anti-Ruddlesden-Popper Sr4P2O by revPBE+D3(BJ) → hole mass (harmonic mean over directions) 0.653 m_e